TaNbC2 (No. 187), neutral Ta_i, relative to the pure elements, supercell of 32 atoms | PET-OMAD-S (machine-learned potential) | energy of formation 3.9 eV
MoO3 (Pnna), neutral O interstitial, 32-atom cell, Mo-rich | PBE (remark: doubtful: it includes the strain energy of another functional's geometry) | energy of formation 4.2 eV
Zr2AlC MAX phase (No. 194), neutral Al_i, relative to the pure elements, supercell of 32 atoms | PBE (remark: doubtful: it includes the strain energy of another functional's geometry) | energy of formation -0.6 eV
W2S3Se (No. 187), neutral V_S (site 3 of 3), relative to the pure elements, supercell of 36 atoms | optB88-vdW (remark: doubtful: it includes the strain energy of another functional's geometry) | energy of formation 3.4 eV